First-principles data

Calculations on YGe₂SbTe₅ (P3m1) ((0001)-plane biaxial strain: +0.75%) with HSE06@PBE yield a computed smallest direct gap of 0.803 eV.